Calculated properties

* Al5PAsSb3 (R3m), neutral As vacancy, 40-atom cell, from the pure elements: DFT (r2SCAN) ΔE_f 4.20 eV
* monoclinic La₄GaSb (#15): hybrid DFT (HSE06) (remark: doubtful: it includes the strain energy of another functional's geometry) ΔH_f -0.72 eV/atom